Calculated properties

[r2SCAN] PbCd4O5 (#87): m* of holes parallel to the (001) plane = 7.8 m_0, mh* along c = 0.21 m_0
[r2SCAN] Pd2Au3Ga2 (C2/m): Ga NQCC (absolute value) = 22.9 MHz, highest ν_NQR(Ga) = 11.5 MHz
[r2SCAN] LaIrPdSn2 (P21/m): unscreened plasma energy of the conduction electrons = 4.16 eV, minimum unscreened plasma energy over polarizations = 2.74 eV, lowest plasmon energy = 13.61 eV, −Re(ε)/Im(ε) at a wavelength of 633 nm = 0.29, total solar absorptance of an opaque surface = 42 %, daylight transmittance of a 10 nm film = 40 %
[r2SCAN] Fe2CoRhP2 (#26): μ_0M_s = 0.66 T, spin polarization at the Fermi level = -40 %